Crystal; Case; Theory; Remark; Result
P + La system (two neutral atoms in free space); lowest electronic state found, relative to the separate atoms; scalar-relativistic r2SCAN; not checked against measurements; "interatomic potential at 0.6 Å 864.8 eV; interatomic potential at 0.7 Å 518.2 eV; interatomic potential at 0.8 Å 330.0 eV; interatomic potential at 0.9 Å 223.7 eV"
Fe + Sr system (two neutral atoms in free space); lowest electronic state found, relative to the separate atoms; scalar-relativistic Hartree-Fock; not checked against measurements; "interatomic potential at 2 Å 5.338 eV; interatomic potential at 2.2 Å 3.559 eV; interatomic potential at 2.4 Å 2.353 eV"
an isolated pair of neutral Ne and Y atoms; lowest electronic state found, relative to the separate atoms; scalar-relativistic r2SCAN; not checked against measurements; "interatomic potential at 1.1 Å 45.68 eV; interatomic potential at 1.2 Å 30.94 eV; interatomic potential at 1.3 Å 20.81 eV; interatomic potential at 1.4 Å 13.85 eV; interatomic potential at 1.5 Å 9.137 eV; interatomic potential at 1.6 Å 5.996 eV"
an isolated pair of neutral Sc and Ru atoms; lowest electronic state found, relative to the separate atoms; scalar-relativistic Hartree-Fock; not checked against measurements; "interatomic potential at 0.25 Å 9610.7 eV; interatomic potential at 0.3 Å 6415.4 eV; interatomic potential at 0.35 Å 4320.6 eV; interatomic potential at 0.4 Å 3005.8 eV; interatomic potential at 0.45 Å 2164.2 eV; interatomic potential at 0.5 Å 1595.1 eV"
Sc + Ir system (two neutral atoms in free space); lowest electronic state found, relative to the separate atoms; scalar-relativistic LDA; not checked against measurements; "interatomic potential at 0.7 Å 660.8 eV; interatomic potential at 0.8 Å 377.6 eV; interatomic potential at 0.9 Å 219.6 eV"
an isolated pair of neutral Sn and Cs atoms; lowest electronic state found, relative to the separate atoms; scalar-relativistic ωB97M-V; not checked against measurements; "interatomic potential at 1.4 Å 69.07 eV; interatomic potential at 1.5 Å 48.91 eV; interatomic potential at 1.6 Å 34.69 eV; interatomic potential at 1.8 Å 17.35 eV; interatomic potential at 2 Å 8.498 eV; interatomic potential at 2.2 Å 3.964 eV"
P + Hg system (two neutral atoms in free space); lowest electronic state found, relative to the separate atoms; scalar-relativistic ωB97M-V; not checked against measurements; "interatomic potential at 2 Å 1.419 eV; interatomic potential at 2.2 Å 0.572 eV; interatomic potential at 2.4 Å 0.102 eV; interatomic potential at 2.6 Å -0.042 eV"
F + V system (two neutral atoms in free space); lowest electronic state found, relative to the separate atoms; scalar-relativistic PBE0; not checked against measurements; "interatomic potential at 0.9 Å 45.98 eV; interatomic potential at 1 Å 26.70 eV; interatomic potential at 1.1 Å 14.19 eV; interatomic potential at 1.2 Å 6.093 eV; interatomic potential at 1.3 Å 1.067 eV; interatomic potential at 1.4 Å -2.154 eV"
an isolated pair of neutral Zn and Sb atoms; lowest electronic state found, relative to the separate atoms; scalar-relativistic MP2; not checked against measurements; "interatomic potential at 1.4 Å 27.46 eV; interatomic potential at 1.5 Å 17.86 eV; interatomic potential at 1.6 Å 11.57 eV; interatomic potential at 1.8 Å 4.690 eV; interatomic potential at 2 Å 1.796 eV; interatomic potential at 2.2 Å 0.918 eV"
an isolated pair of neutral Na and Bi atoms; lowest electronic state found, relative to the separate atoms; scalar-relativistic Hartree-Fock; "not checked against measurements; lacks spin-orbit coupling, which matters here"; "interatomic potential at 1.5 Å 18.48 eV; interatomic potential at 1.6 Å 13.44 eV; interatomic potential at 1.8 Å 7.308 eV; interatomic potential at 2 Å 4.012 eV; interatomic potential at 2.2 Å 2.052 eV; interatomic potential at 2.4 Å 0.844 eV"
an isolated pair of neutral S atoms; lowest electronic state found, relative to the separate atoms; scalar-relativistic ωB97M-V; not checked against measurements; "interatomic potential at 1.6 Å -2.373 eV; interatomic potential at 1.8 Å -4.427 eV"
S + In system (two neutral atoms in free space); lowest electronic state found, relative to the separate atoms; scalar-relativistic CCSD(T); not checked against measurements; "interatomic potential at 0.25 Å 8335.7 eV; interatomic potential at 0.3 Å 5563.8 eV; interatomic potential at 0.35 Å 3840.0 eV; interatomic potential at 0.4 Å 2689.8 eV; interatomic potential at 0.5 Å 1436.8 eV; interatomic potential at 0.6 Å 843.9 eV"
an isolated pair of neutral Li and Hg atoms; lowest electronic state found, relative to the separate atoms; scalar-relativistic ωB97M-V; not checked against measurements; "interatomic potential at 1.5 Å 6.108 eV; interatomic potential at 1.6 Å 4.341 eV; interatomic potential at 1.8 Å 2.239 eV; interatomic potential at 2 Å 1.027 eV; interatomic potential at 2.2 Å 0.377 eV; interatomic potential at 2.4 Å 0.053 eV"
an isolated pair of neutral Ca and Cd atoms; lowest electronic state found, relative to the separate atoms; scalar-relativistic ωB97M-V; not checked against measurements; "interatomic potential at 0.25 Å 9947.2 eV; interatomic potential at 0.3 Å 6606.4 eV; interatomic potential at 0.35 Å 4447.6 eV; interatomic potential at 0.4 Å 3119.7 eV; interatomic potential at 0.45 Å 2261.0 eV; interatomic potential at 0.5 Å 1682.4 eV"
Mn + Xe system (two neutral atoms in free space); lowest electronic state found, relative to the separate atoms; scalar-relativistic PBE0; not checked against measurements; "interatomic potential at 1.3 Å 51.59 eV; interatomic potential at 1.4 Å 35.29 eV; interatomic potential at 1.5 Å 24.43 eV; interatomic potential at 1.6 Å 17.12 eV; interatomic potential at 1.8 Å 8.689 eV; interatomic potential at 2 Å 4.485 eV"
an isolated pair of neutral Zn and Ga atoms; lowest electronic state found, relative to the separate atoms; scalar-relativistic r2SCAN; not checked against measurements; "interatomic potential at 0.6 Å 807.4 eV; interatomic potential at 0.7 Å 468.6 eV; interatomic potential at 0.8 Å 281.0 eV; interatomic potential at 0.9 Å 170.4 eV; interatomic potential at 1 Å 101.2 eV; interatomic potential at 1.1 Å 61.64 eV"
Be + Co system (two neutral atoms in free space); lowest electronic state found, relative to the separate atoms; scalar-relativistic LDA; not checked against measurements; "interatomic potential at 0.8 Å 39.36 eV; interatomic potential at 0.9 Å 22.01 eV; interatomic potential at 1 Å 12.58 eV; interatomic potential at 1.1 Å 6.986 eV; interatomic potential at 1.2 Å 3.187 eV; interatomic potential at 1.3 Å 0.808 eV"
C + O system (two neutral atoms in free space); lowest electronic state found, relative to the separate atoms; scalar-relativistic PBE0; not checked against measurements; "interatomic potential at 0.05 Å 9977.2 eV; interatomic potential at 0.07 Å 6394.6 eV; interatomic potential at 0.1 Å 3844.1 eV; interatomic potential at 0.125 Å 2713.3 eV; interatomic potential at 0.15 Å 1994.0 eV; interatomic potential at 0.2 Å 1168.5 eV"
an isolated pair of neutral Cl and Se atoms; lowest electronic state found, relative to the separate atoms; scalar-relativistic r2SCAN; not checked against measurements; "interatomic potential at 0.2 Å 10754.4 eV; interatomic potential at 0.25 Å 6597.1 eV; interatomic potential at 0.3 Å 4274.1 eV; interatomic potential at 0.35 Å 2920.3 eV; interatomic potential at 0.4 Å 2091.1 eV; interatomic potential at 0.45 Å 1544.8 eV"
As + Au system (two neutral atoms in free space); lowest electronic state found, relative to the separate atoms; scalar-relativistic CCSD(T); not checked against measurements; "interatomic potential at 0.5 Å 3108.8 eV; interatomic potential at 0.6 Å 1630.3 eV; interatomic potential at 0.7 Å 919.7 eV; interatomic potential at 0.8 Å 551.5 eV; interatomic potential at 0.9 Å 342.5 eV; interatomic potential at 1 Å 214.9 eV"
an isolated pair of neutral Be and Sn atoms; lowest electronic state found, relative to the separate atoms; scalar-relativistic r2SCAN; not checked against measurements; "interatomic potential at 0.4 Å 812.4 eV; interatomic potential at 0.45 Å 601.2 eV; interatomic potential at 0.5 Å 458.3 eV; interatomic potential at 0.6 Å 274.3 eV; interatomic potential at 0.7 Å 165.0 eV; interatomic potential at 0.8 Å 101.6 eV"
Ti + Te system (two neutral atoms in free space); lowest electronic state found, relative to the separate atoms; scalar-relativistic Hartree-Fock; not checked against measurements; "interatomic potential at 0.6 Å 1070.0 eV; interatomic potential at 0.7 Å 629.8 eV; interatomic potential at 0.8 Å 398.2 eV; interatomic potential at 0.9 Å 265.2 eV; interatomic potential at 1 Å 181.4 eV; interatomic potential at 1.1 Å 123.0 eV"
an isolated pair of neutral Sc and W atoms; lowest electronic state found, relative to the separate atoms; scalar-relativistic LDA; not checked against measurements; "interatomic potential at 0.7 Å 625.2 eV; interatomic potential at 0.8 Å 362.6 eV; interatomic potential at 0.9 Å 214.3 eV"
Cd + I system (two neutral atoms in free space); lowest electronic state found, relative to the separate atoms; scalar-relativistic Hartree-Fock; not checked against measurements; "interatomic potential at 0.35 Å 9370.0 eV; interatomic potential at 0.4 Å 6532.4 eV; interatomic potential at 0.45 Å 4750.6 eV; interatomic potential at 0.5 Å 3536.0 eV; interatomic potential at 0.6 Å 2012.3 eV; interatomic potential at 0.7 Å 1177.1 eV"